* CrTaC2(11-20) surface [No. 187], 3.6 Å film: PBE (remark: doubtful) density of states within about 0.2 eV of the Fermi energy 1.065 states/eV per atom
* marcasite iron ditelluride(001) surface, 9.6 Å film: r2SCAN (remark: doubtful) density of states within about 0.2 eV of the Fermi energy 0.343 states/eV per atom
* WMoN2 [Pmm2], (110) surface, 9.1 Å film: r2SCAN density of states within about 0.2 eV of the Fermi energy 0.627 states/eV per atom
* VNb(010) surface [No. 65], 9.3 Å film: PBEsol density of states within about 0.2 eV of the Fermi energy 1.508 states/eV per atom
* TiNbO4 [Cmmm], (100) surface, 13.2 Å film: PBEsol density of states within about 0.2 eV of the Fermi energy 0.484 states/eV per atom
* titanium monosilicide (TiSi), (010)-oriented slab, about 8 Å thick: SCAN density of states within about 0.2 eV of the Fermi energy 0.745 states/eV per atom
* strontium subnitride (Sr2N) [No. 166], (11-20) surface, 5.7 Å film: PBE density of states within about 0.2 eV of the Fermi energy 0.635 states/eV per atom
* TiCu, (001) film, about 12 Å thick, with Ni for the outermost Ti: PBEsol (remark: doubtful) density of states within about 0.2 eV of the Fermi energy 0.795 states/eV per atom
* Pt3Ge [C2/m]: PBE (remark: doubtful) density of states within about 0.2 eV of the Fermi energy 0.245 states/eV per atom
* Pt2Mo-type Ni2V(010) surface, 8.8 Å film: PBEsol density of states within about 0.2 eV of the Fermi energy 1.263 states/eV per atom
* Ni3Pd2 [No. 12]: PBE density of states within about 0.2 eV of the Fermi energy 1.613 states/eV per atom, DOS spin polarization near EF -80.27 %, largest atomic spin magnetic moment 0.775 Bohr magnetons
* dhcp potassium(10-10) surface, 8.2 Å film: r2SCAN density of states within about 0.2 eV of the Fermi energy 0.874 states/eV per atom
* indium (In) [No. 166], (0001) surface, 5.7 Å film: PBEsol (remark: doubtful: the k-mesh, or the interpolation on it, may be too coarse) density of states within about 0.2 eV of the Fermi energy 0.723 states/eV per atom
* hexagonal close-packed rhodium: optB88-vdW density of states within about 0.2 eV of the Fermi energy 1.645 states/eV per atom
* Al3Rh(110) surface [No. 123], 8.1 Å film: r2SCAN density of states within about 0.2 eV of the Fermi energy 0.518 states/eV per atom
* tantalum (Ta) [No. 229], (001) surface, 6.6 Å film: PBEsol density of states within about 0.2 eV of the Fermi energy 1.289 states/eV per atom
* CrB-type calcium monosilicide(001) surface, 7.7 Å film: PBE+D3(BJ) density of states within about 0.2 eV of the Fermi energy 0.465 states/eV per atom
* Mo2W(0001) surface [No. 164], 8.2 Å film: PBEsol density of states within about 0.2 eV of the Fermi energy 0.801 states/eV per atom
* Ni2Co(0001) surface [No. 164], 6.0 Å film: PBEsol density of states within about 0.2 eV of the Fermi energy 1.417 states/eV per atom, DOS spin polarization near EF -78.90 %, largest atomic spin magnetic moment 1.751 Bohr magnetons
* AlAg3(100) surface [No. 139], 6.0 Å film: PBEsol (remark: doubtful: the k-mesh, or the interpolation on it, may be too coarse) density of states within about 0.2 eV of the Fermi energy 0.336 states/eV per atom
* MgLa3, (111)-oriented slab, about 12 Å thick, with Ag for the outermost La: PBEsol (remark: doubtful) density of states within about 0.2 eV of the Fermi energy 0.656 states/eV per atom
* oP10-chromium tetraboride: LDA density of states within about 0.2 eV of the Fermi energy 0.089 states/eV per atom
* Mo3B2 [P4/mbm], (100) surface, 9.0 Å film: r2SCAN density of states within about 0.2 eV of the Fermi energy 0.431 states/eV per atom
* SbTaSe4 [No. 8], two-dimensional structure, 3 layers: PBE+D3(BJ) density of states within about 0.2 eV of the Fermi energy 0.309 states/eV per atom